Simulation summary

We ran r2SCAN+rVV10 on an isolated Cu adatom on Au(111) under 1.5% biaxial tensile strain and found that its closest Au separation at the energetically most favourable adsorption site is 2.48 angstrom, its vertical adatom height in the most favourable adsorption site, referenced to the clean surface's outermost atom is 1.70 angstrom, its q_Bader at the most stable adsorption site is 0.30 e, its absolute value of the Hirshfeld-projected spin moment on the adatom, most stable site is 0.00 Bohr magnetons and its energy in the hcp hollow less that in the fcc hollow is 0.036 eV.